DFT results

dissociative ionization of gaseous GeCl2Br into GeCl2 + Br⁺ + 2 e⁻ by electron impact; CCSD(T)//ωB97X-D3(BJ) (remark: not checked against measurements); thermodynamic energy threshold E_thr at 0 K: 12.99 eV
the gas-phase dissociative electron attachment e⁻ + BMe(OMe)2 → B(OMe)2 + CH3⁻; r2SCAN-D4//ωB97X-D3(BJ) (remark: not checked against measurements); thermodynamic energy threshold E_thr at 0 K: 4.30 eV
the gas-phase dissociative ionization e⁻ + BCl3(OMe2) → BCl2(OMe2)⁺ + Cl + 2 e⁻; PBE0-D3(BJ)//ωB97X-D3(BJ) (remark: not checked against measurements); thermodynamic energy threshold E_thr at 0 K: 10.13 eV
gas-phase fragmentation of ZnCl(NC4H8) into separated NC4H8⁺ (isomerized) and ZnCl⁻ ions by inelastic electron scattering, ligand: pyrrolidino; PBE0-D3(BJ)//ωB97X-D3(BJ) (remark: not checked against measurements); thermodynamic energy threshold E_thr at 0 K: 5.87 eV
gas-phase dissociative electron attachment e⁻ + SnH3(NHtBu) → SnH3 + NHtBu⁻; ωB97M-V//ωB97X-D3(BJ) (remark: not checked against measurements); thermodynamic energy threshold E_thr at 0 K: 2.14 eV
gas-phase dissociative electron attachment e⁻ + W(NtBu)2(NMe2)2 → W(NtBu)(NMe2)2⁻ + NtBu; PBE0-D3(BJ)//ωB97X-D3(BJ) (remark: not checked against measurements); thermodynamic energy threshold E_thr at 0 K: 5.16 eV
gas-phase dissociative electron attachment e⁻ + ZrF4(OMe2) → ZrF3(OMe2)⁻ + F; r2SCAN-D4//ωB97X-D3(BJ) (remark: not checked against measurements); thermodynamic energy threshold E_thr at 0 K: 6.42 eV
gas-phase dissociative ionization e⁻ + Li(Me-amd) → Li⁺ + Me-amd + 2 e⁻, Me-amd: N,N'-dimethylacetamidinato; CCSD(T)//ωB97X-D3(BJ) (remark: not checked against measurements); thermodynamic energy threshold E_thr at 0 K: 9.23 eV
gas-phase negative ion formation via e⁻ + SnBrI3 → SnBrI2⁻ + I; PBE0-D3(BJ)//ωB97X-D3(BJ) (remark: not checked against measurements); thermodynamic energy threshold E_thr at 0 K: -1.55 eV
electron-induced dipolar dissociation of gaseous NHBr2 into Br⁻ and NHBr⁺; B2GP-PLYP-D3(BJ)//ωB97X-D3(BJ) (remark: not checked against measurements; a ground state's spin is unsure); thermodynamic energy threshold E_thr at 0 K: 8.49 eV
dissociative ionization of gaseous RhF(CO)3 into Rh(CO)3 + F⁺ + 2 e⁻ by electron impact; ωB97M-V//ωB97X-D3(BJ) (remark: not checked against measurements); thermodynamic energy threshold E_thr at 0 K: 21.75 eV
reaction GeH2(py)(g) + e⁻ → GeH2⁻(g) + C5H5N(g), py: pyridine; r2SCAN-D4//ωB97X-D3(BJ) (remark: not checked against measurements); thermodynamic energy threshold E_thr at 0 K: -0.11 eV
the gas-phase dissociative ionization e⁻ + SiCl(OMe)3 → SiCl(OMe)2⁺ + OCH3 + 2 e⁻; PBE0-D3(BJ)//ωB97X-D3(BJ) (remark: not checked against measurements); thermodynamic energy threshold E_thr at 0 K: 11.70 eV
gas-phase dissociative ionization e⁻ + Ti(iPr)(OMe)3 → Ti(iPr)(OMe)2 + OCH3⁺ (rearranged) + 2 e⁻; r2SCAN-D4//ωB97X-D3(BJ) (remark: not checked against measurements); thermodynamic energy threshold E_thr at 0 K: 11.93 eV
the gas-phase dissociative ionization e⁻ + AlH(iPr) → Al(iPr)⁺ + H + 2 e⁻; ωB97M-V//ωB97X-D3(BJ) (remark: not checked against measurements); thermodynamic energy threshold E_thr at 0 K: 9.03 eV
gas-phase dissociative electron attachment e⁻ + GaCl(NEt2) → GaCl⁻ + NEt2; r2SCAN-D4//ωB97X-D3(BJ) (remark: not checked against measurements); thermodynamic energy threshold E_thr at 0 K: 0.51 eV
the gas-phase dissociative ionization e⁻ + InH3(NH3) → InH2(NH3)⁺ + H + 2 e⁻; ωB97M-V//ωB97X-D3(BJ) (remark: not checked against measurements); thermodynamic energy threshold E_thr at 0 K: 8.78 eV
electron-impact ion-pair formation from gas-phase RhO(OH) yielding RhO⁺ and OH⁻; B2GP-PLYP-D3(BJ)//ωB97X-D3(BJ) (remark: not checked against measurements); thermodynamic energy threshold E_thr at 0 K: 10.00 eV
gas-phase negative ion formation via e⁻ + Nb(SiH3)F4 → Nb(SiH3)F3⁻ + F; B2GP-PLYP-D3(BJ)//ωB97X-D3(BJ) (remark: not checked against measurements); thermodynamic energy threshold E_thr at 0 K: 3.58 eV
the gas-phase dissociative electron attachment e⁻ + GeFI3 → GeI3 + F⁻; PBE0-D3(BJ)//ωB97X-D3(BJ) (remark: not checked against measurements); thermodynamic energy threshold E_thr at 0 K: 1.37 eV
gas-phase negative ion formation via e⁻ + Al(SiH3)Cl → Al(SiH3) + Cl⁻; ωB97M-V//ωB97X-D3(BJ) (remark: not checked against measurements); thermodynamic energy threshold E_thr at 0 K: 0.12 eV
gas-phase negative ion formation via e⁻ + SnH2Cl2 → SnHCl2 + H⁻; B2GP-PLYP-D3(BJ)//ωB97X-D3(BJ) (remark: not checked against measurements); thermodynamic energy threshold E_thr at 0 K: 2.44 eV
the gas-phase dissociative electron attachment e⁻ + MgCp(NCO) → Mg(NCO)⁻ + Cp; r2SCAN-D4//ωB97X-D3(BJ) (remark: not checked against measurements); thermodynamic energy threshold E_thr at 0 K: 2.00 eV
gas-phase dissociative electron attachment e⁻ + Ru(allyl)I(CO) → Ru(allyl)(CO) + I⁻; r2SCAN-D4//ωB97X-D3(BJ) (remark: not checked against measurements); thermodynamic energy threshold E_thr at 0 K: 0.05 eV